Calculated properties

With LAK on r²SCAN geometries, we obtain for InAs:Si (F-43m, [Si] = 1.1×10²¹ cm⁻³, 6.25% of the In sublattice) (periodic dopant array, charge state q = 0, cell fixed to the undoped r2SCAN+rVV10 lattice, no SOC) (remark: the same calculation in HSE06 missed its lab check; the sampled k-points may miss some valleys) an E$_{F}$ relative to the VB edge of 1.746 eV, an increase in the optical gap ΔE$_{g}$,opt of 1.264 eV, an electron optical mass of 0.281 mₑ and a bare plasma frequency ω$_{p}$ of 2.34 eV.

With HSE06 on r²SCAN geometries, we obtain for Cl-substituted SnO$_{2}$ (P42/mnm, O-site dopant fraction x = 3.12%, N_Cl = 1.7×10²¹ cm⁻³) (neutral dopant superlattice, r2SCAN cell parameters of the undoped host, mm2 (C$_{2v}$) symmetry at the dopant, SOC excluded) (remark: this method missed its lab check; another form is close in energy, and other methods may prefer it) an E$_{F}$ relative to the VB edge of 4.303 eV, an increase in the optical gap ΔE$_{g}$,opt of 1.712 eV, an electron optical mass of 0.431 mₑ and a bare plasma frequency ω$_{p}$ of 2.35 eV.

Calculations on bulk SiGe (F-43m) in which 3.12% of the germanium sites are occupied by phosphorus (impurity density 7.3×10²⁰ cm⁻³) (ordered alloy supercell, periodic charge-neutral doping, pristine r2SCAN lattice constants, SOC not included) with LAK on r²SCAN geometries (remark: the same calculation in HSE06 missed its lab check) yield an E$_{F}$ relative to the VB edge of 1.307 eV, an electron optical mass of 0.398 mₑ and a bare plasma frequency ω$_{p}$ of 1.59 eV.